| Compound | Space group | System | Functional | Remark | Result | observed |
|---|---|---|---|---|---|---|
| SeO3 | No. 114 | at p = 2 GPa | DD-RSH-CAM | - | calculated band-gap energy 6.4 eV | - |
| Na2MgZnF6 | No. 146 | - | G0W0+BSE | - | lowest direct exciton binding energy 2.183 eV; spectral position of the lowest-energy bright exciton 7.066 eV; refractive index at 589 nm including excitonic effects 1.389 | - |
| TiSeHBr | No. 160 | - | r2SCAN+D3(BJ) | - | calculated band-gap energy 1.3 eV | - |
| Ru2Mo2Si3Ge | P4mm | on the lattice of Co2Mo2Si3Ge | PBEsol | - | calculated band-gap energy 0.0 eV | - |
| AgCu2GaTe4 | No. 42 | - | HSE06 | - | calculated band-gap energy 0.0 eV | - |
| Si | No. 12 | +3.6% (010) biaxial strain | PBEsol | - | direction-averaged hole mass mh (harmonic mean) 0.264 m0; energy relative to the unstrained structure 30.57 meV/atom; mean biaxial stress (tension positive) 6.255 GPa | unstrained Si (Fd-3m): hole mass = 0.54 m_e |
| Ge7C | No. 215 | -1.6% (111) biaxial strain | r2SCAN | - | DOS within ~0.2 eV of EF 0.064 states/eV per atom; energy relative to the unstrained structure 6.965 meV/atom; mean biaxial stress (tension positive) -3.537 GPa | - |
| Mg2PN3 | No. 64 | - | WC | doubtful: it includes the strain energy of another functional's geometry | E_f -1.0 eV/atom | - |
| CaAg2GeS4 | No. 121 | -1.5% strain along [001], no Poisson relaxation | HSE06 | - | calculated band-gap energy 1.1 eV | - |
| Mg2Cd6S7Se | P3m1 | - | PBEsol | - | conduction-band effective mass 0.14 m0 | - |
| Zr3Ni4Si3Ge | No. 44 | -1% (001) biaxial strain | r2SCAN | - | atomic volume 14 Å^3/atom | - |
| Cd3ZnS3Te | P3m1 | +1% uniaxial strain along [11-20] | CAM-B3LYP | - | calculated band-gap energy 3.1 eV | - |